Computed values

PtSnO4(010) (Cmmm), 6.6 Å slab by HSE06 => computed lowest direct band-gap energy E_dir 1.303 eV